Computed values

Formula  Symmetry  System  Theory  Average volume per atom [Å^3/atom]
Pb3Hg2S4Te  No. 160  P = 2 GPa  r2SCAN  25.0
Ti5CoSi2  No. 115  -  PET-OMat-S (machine-learned potential)  14.6
Mg4IrAuIn2  P-6m2  -  MACE-MPA-0 (machine-learned potential)  20.5
GeSnO2Br2  No. 99  -  LDA  17.4